Simulation summary

1. tetragonal intermetallic Y6CoZn (I4/mmm): r2SCAN Fermi-level density of states 0.86 per eV per atom
2. hexagonal strontium zinc silicide SrZnSi (P6_3/mmc): r2SCAN Fermi-level density of states 0.26 per eV per atom
3. tetragonal intermetallic Zr4Ru5Al (P4/mmm): r2SCAN Fermi-level density of states 0.23 per eV per atom
4. monoclinic sodium nickel platinum oxide Na3Ni2PtO6 (C2/m): r²SCAN+U Fermi-level density of states 0.55 per eV per atom
5. Zr8Fe3Cu (C222): r2SCAN Fermi-level density of states 1.13 per eV per atom
6. TiAu5Zn4 (Pmmm): r2SCAN Fermi-level density of states 0.35 per eV per atom
7. rhombohedral intermetallic Ba2Pd2Au15 (R-3m): r2SCAN Fermi-level density of states 0.28 per eV per atom
8. monoclinic intermetallic TaMo10 (C2/m): r2SCAN Fermi-level density of states 0.47 per eV per atom